Simulation summary

crystal & symmetry & method & result \\
\hline
CoF & P1 & r2SCAN+U & largest atomic magnetic moment 2.40 μB; magnetization 0.00 T; E(lowest non-FM order) − E(FM) -2 meV per magnetic atom \\
CrFe3Ba4O8 & P-4 & r2SCAN & largest atomic magnetic moment 3.19 μB; magnetization 0.00 T; E(lowest non-FM order) − E(FM) -99 meV per magnetic atom \\
Co2CsS2 & I4/mmm & PBE & largest atomic magnetic moment 0.80 μB; magnetization 0.21 T; absolute DOS spin polarization at EF 52 %; E(lowest non-FM order) − E(FM) 2 meV per magnetic atom \\
Na2NbF6 & P42/mnm & PBE & largest atomic magnetic moment 0.47 μB; magnetization 0.09 T; E(lowest non-FM order) − E(FM) 0.0 meV per magnetic atom \\
MoBiF6 & Fm-3m & r2SCAN & largest atomic magnetic moment 1.73 μB; magnetization 0.22 T; E(lowest non-FM order) − E(FM) 0.0 meV per magnetic atom \\
Be4Mn2As2Te3 & I-4m2 & r2SCAN+rVV10 & largest atomic magnetic moment 3.86 μB; magnetization 0.00 T; E(lowest non-FM order) − E(FM) -475 meV per magnetic atom \\
CdGaCrF5 & Pmmm & r2SCAN+U & largest atomic magnetic moment 2.92 μB; magnetization 0.00 T; E(lowest non-FM order) − E(FM) -30.7 meV per magnetic atom \\
MoCrI2Cl4 & Fdd2 & r2SCAN+U+rVV10 & largest atomic magnetic moment 2.86 μB; magnetization 0.31 T; E(lowest non-FM order) − E(FM) 6.6 meV per magnetic atom \\